Simulation summary

## Mg3SeTe2 (I-4m2, no. 119), neutral Mg vacancy (next to 4 Te), 30-atom cell
PBEsol results
total spin moment m_s of the cell: 2 μB
max. atomic spin moment m_s: 0.208 μB

## (11-20) MoSi3C4 surface (P3m1, no. 156), 7.8 Å film
PBE results
N(E) within ~0.2 eV of E_F: 0.272 states/eV per atom

## Ba2TiNbO6 (Cmmm, no. 65), N substitutional on O (next to 2 Ti), 1 in 18
SevenNet-0 (machine-learned potential) results
substitution energy: 2.98 eV

## ordered In2Te2.5S0.5 (Cm, no. 8)
PBEsol results
G_H: 12.23 GPa
Hill-averaged Young's modulus: 30.90 GPa
ω_max(Γ) of the simulation cell: 317.5 1/cm
excess enthalpy over a mechanical mixture of Imm2 In2S3 and Imm2 In2Te3: 9.904 meV atom⁻¹
Voigt-Reuss-Hill Poisson ratio ν_VRH: 0.263
polycrystalline P-wave velocity: 2.624 km/s